Simulation summary

compound; case; functional; remark; result
intergranular silver diffusion along the Σ3(111)[1-10] symmetrical tilt boundary in fcc copper; -; RPBE; the same calculation in r2SCAN missed its lab check; "excess energy of Ag on a substitutional site over the most favorable Ag configuration there 0.00 eV; energy of substitutional Ag paired with an Cu-site vacancy, relative to the lowest-energy Ag state there 0.87 eV"
intergranular diffusion of Ag along the Σ5 (210)[001] symmetrical tilt boundary in fcc Rh; -; RPBE; the same calculation in r2SCAN missed its lab check; "excess energy of Ag on a substitutional site over the most favorable Ag configuration there 0.00 eV; energy of substitutional Ag paired with an Rh-site vacancy, relative to the lowest-energy Ag state there 0.77 eV; energy of the Ag interstitial/interstitialcy relative to the lowest-energy Ag configuration there 1.02 eV"
diffusion of Ag along the Cu(111)–Ru(0001) coincidence boundary; CSL-type match of 13:12 surface cells, in-plane rotation 16.1°, Ru strain -2.7% and -2.7%; RPBE; "the same calculation in r2SCAN missed its lab check; an idealized interface"; "excess energy of Ag on a substitutional site over the most favorable Ag configuration there 0.00 eV; energy of substitutional Ag paired with an Cu-site vacancy, relative to the lowest-energy Ag state there 0.68 eV"